Task: estimate the r2SCAN meta-GGA result for tetragonal strontium copper aluminum oxide (Sr2CuAlO4) [P4/mmm].
Answer: total magnetic moment per atom 0.0 Bohr magnetons per atom

Task: estimate the LAK result for hexagonal lithium magnesium phosphide (LiMgP) [P63mc].
Answer: average volume per atom 18 A^3/atom

Task: estimate the r2SCAN meta-GGA result for trigonal MnNaIO6 [P312].
Answer: E_f -1.2 eV per atom

Q: What does r2SCAN+rVV10 give for rhombohedral cesium neodymium telluride (CsNdTe2) [R-3m]?
A: The E_f is -1.7 eV per atom.

Task: estimate the HSE06 hybrid DFT result for triclinic Mg5CaTe2O12 [P1].
Answer: calculated direct gap Eg^dir 5.12 eV

Task: estimate the HSE06 hybrid DFT result for rhombohedral RbInSe2O8 [R-3].
Answer: total magnetic moment per atom 0.0 Bohr magnetons per atom

Task: estimate the r2SCAN meta-GGA result for orthorhombic MnLi2TeSe [I212121].
Answer: largest altermagnetic splitting between spin-up and spin-down bands 0.30 eV, average altermagnetic (AM) splitting of opposite-spin bands 0.082 eV and energy gain of the most stable altermagnetic configuration over the lowest non-altermagnetic one 14.5 meV per magnetic atom

Q: What does r2SCAN+rVV10 give for trigonal Si2O3ClF [P3]?
A: The average volume per atom is 18 A^3/atom.

Q: What does r2SCAN meta-GGA give for orthorhombic sodium copper platinum oxide (NaCuPt2O6) [Cmmm]?
A: The total magnetic moment per atom is 0.0 Bohr magnetons per atom.

Q: What does r2SCAN meta-GGA give for orthorhombic intermetallic TaMnBe [Cmcm]?
A: The E_f is -0.1 eV per atom.

Q: What does r2SCAN meta-GGA give for orthorhombic manganese cobalt germanide (Mn2CoGe2) [Pmma]?
A: The highest magnetic moment on any atom is 3.57 μ_B, the Js is 1.25 T, the magnitude of the spin polarisation P at the Fermi energy is 13 % and the energy gain of the FM state over the most stable alternative spin configuration is 40.3 meV per magnetic atom.

Q: What does PBEsol+DMFT at 600 K with a fixed double counting, paramagnetic give for trigonal intermetallic Ti4CrMn6Fe [P-3m1] (double counting: fixed, kelvin: 600)?
A: The energy gap from paramagnetic DMFT is 0.0 eV, the DMFT mass enhancement is 1.9, the DMFT electronic specific heat coefficient per formula unit is 90.6 mJ/(mol K²), the largest dynamically screened local magnetic moment along a single axis in the paramagnetic phase (DMFT) is 1.0 μ_B and the largest DMFT instantaneous local moment m_inst along the spin quantisation axis is 2.32 μ_B.